Crystal  Space group  Functional  Remark  Highest zone-center phonon frequency [cm⁻¹]
SrInAlS4  No. 125  PET-OMat-S (machine-learned potential)  without LO-TO splitting  445